Simulation summary

V5Co (space group Cmmm) | PET-OMat-S (machine-learned potential) (remark: without LO-TO splitting) | highest zone-center phonon frequency: 306 cm-1